H-terminated Si(111) (one H per surface Si atom), etch step (*Si)3Si• + CF3I(g) → (*Si)3SiI + CF3(g) (the dangling bond taking I from CF3I), cell area 1.15 nm² by HSE06-D3(BJ)//r2SCAN+rVV10 with a ωB97M-V cluster correction (remark: not checked against measurements) => initial-state adsorption energy Ead (negative for binding) -0.35 eV, ΣE(isolated products) − ΣE(isolated reactants) -0.76 eV, reaction energy from separated reactants to adsorbed products -0.88 eV, desorption energy E_des of the volatile product 0.12 eV
α-cristobalite SiO₂(101) with 4.9 single Si-OH groups per nm², reaction O-MoCl4* + NH3 → O-MoCl3(NH2)* + HCl (co-reactant's ligand exchange; following O-H* + MoCl5 → O-MoCl4* + HCl; the grafted Mo is bonded to one O of the surface), 1.63 nm² supercell by RPBE//r2SCAN+rVV10 (remark: not checked against measurements) => pre-reaction adsorption energy, negative when bound -0.74 eV, energy change on going from the separated reactants to the separated products 0.40 eV, E_rxn at the most stable site found (separated products vs. separated reactants) 0.08 eV, reaction energy from separated reactants to adsorbed products, before desorption 0.28 eV, energy of desorption of the gaseous product 0.12 eV
otherwise H-covered Si(001)-2×1, reaction SiH3Cl(g) → SiH3* + Cl* (dissociative adsorption; SiH3 goes to the Ge atom and Cl to the Si atom) at the two atoms of one dimer (bare Si and bare Ge), 2.36 nm² cell by ωB97M-V//r2SCAN+rVV10 (remark: not checked against measurements) => pre-reaction adsorption energy, negative when bound -0.56 eV, reaction energy relative to the separated reactants -2.30 eV
clean Ge(001) 2×1, reaction SiH3CH3(g) → SiH2CH3* + H* (dissociative adsorption) at the two atoms of one dimer (bare Ge and bare Ge), 2.56 nm² supercell by rev-vdW-DF2//r2SCAN+rVV10 (remark: not checked against measurements) => pre-reaction adsorption energy, negative when bound -0.38 eV, reaction energy relative to the separated reactants -1.23 eV
bare tetragonal SrTiO3(001), SrO-ended, etch step CH3Cl(g) → CH3 (on 1 O and 1 Sr) + Cl (on 2 Sr) (CH3Cl breaking its C-Cl bond), 1.21 nm² cell by ωB97M-V//r2SCAN+rVV10 (remark: not checked against measurements) => binding energy of the reactant on the surface before reaction (negative if bound) -0.46 eV, reaction energy from the separated reactants to the product -1.94 eV
anatase TiO₂(101) fluorinated to 10.3 F per nm², ligand transfer F* + TiCl4 → Cl* + TiFCl3, which hands Cl to a top Ti atom (originally bonded to 4 O and 2 F), 1.16 nm² supercell by HSE06-D3(BJ)//r2SCAN+rVV10 (remark: not checked against measurements) => binding energy of the reactant on the surface before reaction (negative if bound) -0.55 eV, energy change of reaction, separated reactants to products after desorption -0.05 eV, reaction energy from the separated reactants to the adsorbed products, before desorption -0.56 eV, ΔE_des of the gaseous product 0.51 eV
α-Al₂O₃ (0001), clean surface, ligand transfer O* + SiF4 → O-SiF3* + F*, which hands F to a top Al atom (originally bonded to 3 O), 1.37 nm² supercell by rev-vdW-DF2//r2SCAN+rVV10 (remark: not checked against measurements) => binding energy of the reactant on the surface before reaction (negative if bound) -2.01 eV, reaction energy from the separated reactants to the product -3.02 eV
β-Si₃N₄(0001) substrate with reactive-site densities of 6.0 NH₂/nm² and 6.0 NH/nm², reaction Hf-N-H* + Ti(NMe2)4 → Hf-N-Ti(NMe2)3* + HNMe2 (next cycle's ligand exchange; following N-H* + HfCl4 → N-HfCl3* + HCl and then N-HfCl3* + NH3 → N-HfCl2(NH2)* + HCl and then N-HfCl2(NH2)* + NH3 → N-HfCl(NH2)2* + HCl and then N-HfCl(NH2)2* + NH3 → N-Hf(NH2)3* + HCl; the grafted Hf is bonded to one N and two NH2 of the surface), 1.50 nm² supercell by HSE06-D3(BJ)//r2SCAN+rVV10 (remark: not checked against measurements) => pre-reaction adsorption energy, negative when bound -0.82 eV, energy change on going from the separated reactants to the separated products -0.55 eV, E_rxn at the most stable site found (separated products vs. separated reactants) -0.77 eV, reaction energy from separated reactants to adsorbed products, before desorption -0.94 eV, energy of desorption of the gaseous product 0.38 eV